Density, by material and method

Na2In2GeS6 (Cc): calculated: GGA-PBE 3.06 g/cm³; GGA-PBEsol 3.243 g/cm³; r²SCAN 3.17 g/cm³ | lab: 3.255 g/cm³ (monoclinic, from X-ray cell); 3.256 g/cm³ (monoclinic, from X-ray cell)
As2Te3 (C2/m): calculated: PBE+D3(BJ) 6.444 g/cm³; HSE06+D3 6.66 g/cm³ | lab: 6.25 g/cm³ (monoclinic); 6 g/cm³ (monoclinic, single crystal, 293 K)
C15 NbCr2 (Fd-3m): calculated: GGA-PBEsol 8.067 g/cm³; GGA-PBE 7.822 g/cm³; r²SCAN 7.92 g/cm³ | lab: 7.7 g/cm³ (C15, 298 K)
SmCoO3 (Pnma): calculated: r2SCAN+U 8.08 g/cm³; GGA-PBE 7.85 g/cm³; r²SCAN 8.09 g/cm³ | lab: 8.04 g/cm³ (perovskite, from unit-cell volume)